First-principles data

orthorhombic copper germanium telluride (space group Imm2), biaxially strained by +1% in the (010) plane by DFT-PBEsol (remark: without LO-TO splitting) → maximum zone-center phonon frequency (no LO-TO splitting) 215 cm⁻¹
rhombohedral Ba4N2FBr (space group R-3m) by DFT-HSE06 → single-crystal elastic constant C13 28.20 GPa, single-crystal elastic constant C33 75.04 GPa, single-crystal elastic constant C44 19.67 GPa, Voigt-Reuss-Hill Poisson ratio ν_VRH 0.298, polycrystalline longitudinal sound velocity 3.675 km s⁻¹, vt (polycrystal) 1.970 km s⁻¹
trigonal TiZrSSe3 (space group P3m1) by BEEF-vdW → mean atomic volume 25.4 Å^3/atom
trigonal CsLiCdF6 (space group P312) by DFT (LDA) → formation energy -2.14 eV per atom
hexagonal LaPtP (space group P-6m2) by DFT-PBEsol → θD from elastic constants 269.9 K
SnCd4S2Te3 (space group R3m) by DFT-PBEsol (remark: doubtful: the gap is so narrow that the bands may be inverted) → hole effective mass (harmonic mean over directions) 0.227 mₑ
tetragonal B5N2P2As (space group I-4m2) by DFT-PBEsol → mean atomic volume 9.5 Å^3/atom
rhombohedral AuGaS2 (space group R-3m) by SG4 → frequency of the lowest Γ-point optical mode (negative values denote imaginary frequencies) 66.39 cm⁻¹